Calculated properties

In3SeF7 (P3m1), 2D sheet, 2L
functional: r²SCAN+D4
calculated lowest direct band-gap energy E_dir: 3.242 eV

Mg3Zn2 (C2/m)
functional: vdW-DF-cx
mean density of states in a window of roughly ±0.4 eV centred on E_F: 0.309 states/eV per atom

Sc2CF2 (R-3m), 2D sheet, 3L
functional: HSE12
electron affinity χ: 3.3 eV

CsRb2LaF6(010) slab (C2/m), 7.0 Å thick film
functional: HSE06
nearest-neighbor distance averaged over all atoms: 2.441 Å
slab thickness between the outermost nuclei: 5.041 Å
shortest interatomic distance: 2.261 Å